First-principles data

r²SCAN+rVV10 run on 4-formula-unit SrTiO3 perovskite supercell with 1 Ba substituted for Sr, (111) film clamped to the lattice of SrRuO3, space group Pm, pseudocubic axes a ≤ b ≤ c (remark: this method missed its lab check; functionals disagree on how polar it is; for one orientation of the dopants; the cell is polar, so this may be a frozen ferroelectric's response; r2SCAN+rVV10 missed a lab check of how strain shifts anatase's soft mode; omits the quantum motion that keeps real SrTiO3 non-polar) finished: soft-mode frequency along the a axis = 87 1/cm, polar soft-mode frequency ωSM along b = 87 1/cm, soft-mode wavenumber along c = 87 1/cm, soft-mode share of the a-axis lattice permittivity = 0.83, fractional soft-mode contribution to ε_ion along b = 0.10, relative contribution of the soft mode to the lattice dielectric constant along c = 0.10
DD-RSH-CAM run on o-HfO2 in Pca2_1, Ru substituting for Hf finished: nearest-neighbour distance dNN of Ru (neighbour: O), charge 0 = 1.93 angstrom, displacement of Ru from the lattice site in charge state 0 = 0.28 angstrom, nearest-neighbour distance dNN of Ru (neighbour: O), charge -1 = 1.99 angstrom, displacement of Ru from the lattice site in charge state -1 = 0.26 angstrom, nearest-neighbour distance dNN of Ru (neighbour: O), charge -2 = 2.07 angstrom, displacement of Ru from the lattice site in charge state -2 = 0.40 angstrom
r²SCAN-D4//ωB97X-D3(BJ) run on dissociative electron ionisation of an isolated AlF2Br molecule giving neutral AlF2, Br⁺ and 2 outgoing electrons (remark: not checked against measurements) finished: thermochemical threshold at 0 K = 16.04 eV
rev-vdW-DF2 run on adsorbed SiH on W(110) (remark: this method missed its lab check) finished: formation energy relative to SiH4(g) and H2(g) = -1.68 eV
DFT (r2SCAN) run on amorphous InGaZnO4, In atom (bonded to 5 O; 3.41 Å from the defect) at interstitial H (charge +1; as a hydroxyl; nearest metals In at 2.6 Å, In at 2.6 Å, In at 2.8 Å, Ga at 3.3 Å and In at 3.3 Å) (remark: not checked against measurements; a learned potential made the glass; without the cell's charged background, about 0.2 eV higher per unit of positive charge; with the core hole its sign may differ) finished: initial-state In 1s core-level shift (CLS) from the mean In binding energy in the defect-free film = 0.20 eV, initial-state In 1s core-level shift (CLS) from the same atom's binding energy in the pristine structure = 0.10 eV
DFT (r2SCAN) run on interfacial Co in the Mo(110)/Ta-TaN(0001) coincidence interface (Ta-terminated TaN, WC structure type), Γ = 1/1.05 atoms/nm², 15:14 interface supercell, twisted by 0.4°, TaN lattice strained 1.4% and -0.7% (remark: not checked against measurements; an idealized interface, with no sites tried inside the TaN) finished: min E_seg vs. substitutional solute in bulk Mo (E_seg < 0: segregation favored) = -0.33 eV
DFT (r2SCAN) run on Rh in Fm-3m, N interstitial, NH3 and H2 partial pressures of 1 bar each, compound formation neglected (remark: this method missed its lab check on heats of solution) finished: log₁₀ solubility of N (N/host atomic ratio) at 100 °C = -31.1, log₁₀ solubility of N (N/host atomic ratio) at 400 °C = -16.7, log₁₀ solubility of N (N/host atomic ratio) at 800 °C = -9.7
LAK + Boltzmann transport with a constant mean free path run on TaNiAs in Pnma, r2SCAN structure, axes b < a < c (remark: the same calculation in r2SCAN missed its lab check) finished: apparent carrier concentration from the magnitude of the mean Hall coefficient at 295 K = 0.250 ×10²² cm⁻³, Hall mobility μH at 295 K per nanometer of mean free path = 5.09 cm²/Vs
ωB97M-V/SMD//B3LYP-D4 with no outer waters run on [Au(C2H7NO)(H2O)]⁺ dissolved in water, linear, singlet, ligand bound by 1 amine N, protonated at alcohol O; ligand, in any protonation state: ethanolamine finished: E(HOMO) = -9.958 eV, LUMO eigenvalue (state may have diffuse character) = 0.637 eV, continuum solvation energy = -274.0 kJ mol⁻¹, μ about the COM = 3.53 D
HSE06 ΔSCF on r²SCAN+rVV10 geometries run on hydroxylated α-cristobalite SiO2(101) (single silanols, 4.9 OH/nm²), Zn atom (in Cl3HfOZn; bonded to O, and to O of the surface) of the adsorbed product of the step Zn-O-H* + HfCl4 → Zn-O-HfCl3* + HCl (earlier: ZnMe2 binds at O-H and loses Me as CH4, then H2O replaces the grafted group's Me with OH, releasing CH4), adsorbed at a surface density of 0.61 × 10¹⁴ per cm² (remark: not checked against measurements; the product may have lower forms) finished: core-level Zn 2p3/2 binding-energy shift (relative to Zn bonded to 2 C in gaseous ZnMe2) = -0.34 eV
r²SCAN ΔSCF on r²SCAN+rVV10 geometries run on bare (0001)-oriented ruthenium surface, B atom (in BH2; bonded to 2 H, and to 3 Ru of the surface) of the adsorbed product of the step BH3 → BH2* + H*, adsorbed at a surface density of 0.99 × 10¹⁴ per cm² (remark: not checked against measurements; the product may have lower forms) finished: B 1s chemical shift from boron bonded to 3 H in the free BH3 molecule, vacuum-referenced by adding the adsorbate-free surface's work function = -4.37 eV, boron 1s chemical shift (initial-state part, relative to boron bonded to 3 H in BH3 vapour, after adding the work function of the surface without adsorbates) = 1.07 eV, screening contribution ΔE_scr to the B 1s XPS shift from B with 3 H nearest neighbours in BH3 vapour, after adding the surface's pre-adsorption work function = -5.44 eV
r²SCAN+rVV10 run on iPrOH adsorbed on fluorinated rutile TiO2(110), with 5.2 terminal F and 5.2 bridging F per nm², coverage 0.87 per nm², intact (remark: the surface is metastable, as it has a lower form) finished: E_def(surface) = 1.04 eV, ΔE_def of the adsorbate = 0.06 eV, interaction energy of adsorbate and substrate frozen in their adsorbed geometries = -1.84 eV, change in nonlocal dispersion energy on adsorption = -0.34 eV
DD-RSH-CAM run on diamond cubic Si, substitutional F impurity finished: spectral width of the emission at room temperature (e⁻ capture, initial q = +1) = 0.19 eV
HISS run on interstitial H in the Si3N4/Si(001) interface region, 0.5 Å from interface 1 into the Si, q = +1: bonded to 1 N, q = -1: bonded to 1 Si (remark: one site in one model; a metastable level in HSE06; the H stays a proton, with its electrons on the stack's own atoms; its depth differs with its charge; the same calculation in HSE06 missed its lab check) finished: E(+1/0) − EV, with EV of Si = 1.32 eV, E(0/-1) − EV, with EV of Si = 0.94 eV
HSE06 ΔSCF run on SiO2/strained-Si0.5Ge0.5(001) (in-plane lattice constant of Si), O atom (bonded to 2 Si at 1.62 to 1.65 Å with an angle of 134°; 3.0 Å from the defect's centre; 1.4 Å into the amorphous SiO2 from the interface) at a Si dangling bond (backed by two Si and one Ge, a centre of the Pb family) with B in place of the Si (charge 0; 1.2 Å into the Si0.5Ge0.5 from the interface) in a stack (remark: atoms' shifts narrowly missed their lab check; one small model of the interface; the alloy is an ordered stand-in) finished: EB − ⟨EB⟩ for O 1s (average taken inside the amorphous SiO2 without the defect) = -0.82 eV
DFT (PBEsol) run on wurtzite AlN doped with 16.7% Y on the cation sites, (0001) layer biaxially strained by 0%, one Al40Y8N48 quasirandom cell, no configurational averaging (remark: not checked against measurements) finished: a = 3.230 angstrom, unit-cell edge c = 5.072 angstrom